Computed values

Q: What does r²SCAN give for a neutral V_Ga center (site 3 of 3) in Ga3BAs4 (No. 1) (32-atom cell, from the pure elements)?
A: The formation energy is 3.11 eV.